clean copper (111) surface, reaction Ru(EtCp)2 → Ru(EtCp)* + EtCp* (Ru(EtCp)2 = bis(ethylcyclopentadienyl)ruthenium) at a full inhibitor layer of butyltrihydroxysilane (bound by Si(nBu)(OH)3 → SiC4H11O3* + ½ H2; 5.4 per nm²), 1.48 nm² supercell, gas pressure 10 Pa by transition-state theory on optB88-vdW//r2SCAN+rVV10 (remark: not checked against measurements; a surface atom is drawn up, over an unknown barrier; from a constrained structure, not a true saddle; the reference layer relaxed to a lower form; with estimated vibrations) → log10 of the rate constant of the reaction from the adsorbed state in s⁻¹ (250 °C) -26.5